r2SCAN with HSE06 band edges predicts that substitutional Zn on the In site in Rh2O3(II)-type indium oxide (at the allowed chemical potentials that minimize its formation energy) has a formation energy with Fermi level at valence band top (charge +2) of 0.46 eV, a formation energy with Fermi level at valence band top (charge +1) of 1.10 eV, a formation energy with Fermi level at valence band top (charge 0) of 2.05 eV and a formation energy with Fermi level at valence band top (charge -1) of 3.20 eV.

r2SCAN with HSE06 band edges gives H vacancy in MgMoO4·H2O (P-1) (site 2i at 0.42 0.91 0.81, in the growth that favours it most) a formation energy with Fermi level at valence band top (charge +3) of -0.04 eV, a formation energy with Fermi level at valence band top (charge +2) of -0.33 eV, a formation energy with Fermi level at valence band top (charge +1) of 0.32 eV, a formation energy with Fermi level at valence band top (charge 0) of 2.08 eV and a formation energy with Fermi level at valence band top (charge -1) of 4.36 eV.

r2SCAN with HSE06 band edges gives substitutional S on the P site in triclinic PtSi3P2 (No. 1) (Wyckoff site 1a, (x, y, z) = (0.64, 0.98, 0.76), atomic chemical potentials minimizing the defect formation energy) a formation energy with Fermi level at valence band top (charge +1) of 0.13 eV, a formation energy with Fermi level at valence band top (charge 0) of 1.14 eV and a formation energy with Fermi level at valence band top (charge -1) of 2.34 eV.

r2SCAN with HSE06 band edges predicts that substitutional In on the Si site in orthorhombic Ba2AgSi3 (No. 70) (Wyckoff position 32h (0.11, 0.3, 0.88), at the chemical potential limit most favourable to the defect) has a formation energy with Fermi level at valence band top (charge 0) of 0.89 eV and a formation energy with Fermi level at valence band top (charge -1) of 0.94 eV.

r2SCAN+rVV10 with HSE06 band edges predicts that a Ba-on-Sn antisite defect in orthorhombic BaAg2SnSe4 (No. 23) (at the allowed chemical potentials that minimize its formation energy) (remark: further charges may be stable) has a formation energy with Fermi level at valence band top (charge 0) of 2.38 eV, a formation energy with Fermi level at valence band top (charge -1) of 2.41 eV and a formation energy with Fermi level at valence band top (charge -2) of 2.54 eV.

r2SCAN with HSE06 band edges gives substitutional Mg on the Al site in Ca3Al2Si3O12 garnet (at the allowed chemical potentials that minimize its formation energy) (remark: further charges may be stable) a formation energy with Fermi level at valence band top (charge +1) of 1.87 eV, a formation energy with Fermi level at valence band top (charge 0) of 1.57 eV and a formation energy with Fermi level at valence band top (charge -1) of 3.02 eV.

r2SCAN with HSE06 band edges predicts that substitutional Cl on the O site in gahnite (zinc aluminate) (at the allowed chemical potentials that minimize its formation energy) (remark: further charges may be stable) has a formation energy with Fermi level at valence band top (charge +1) of -0.81 eV.

r2SCAN with HSE06 band edges gives a S vacancy defect in monoclinic NdCuS2 (No. 14) (lattice site 4e (0.41, 0.12, 0.72), growth environment where the defect forms most readily) a formation energy with Fermi level at valence band top (charge +2) of 0.61 eV, a formation energy with Fermi level at valence band top (charge +1) of 1.80 eV, a formation energy with Fermi level at valence band top (charge 0) of 2.65 eV, a formation energy with Fermi level at valence band top (charge -1) of 4.54 eV and a formation energy with Fermi level at valence band top (charge -2) of 6.55 eV.